We ran DFT (PBE) on Co$_{3}$Si$_{2}$ in P$\bar{6}$m2 and found that its total magnetic moment per atom is 0.27 μB per atom.
When IrCo in P$\bar{3}$m1 (2/2 superlattice) is calculated with DFT (PBEsol), the total magnetic moment per atom is 0.81 μB per atom.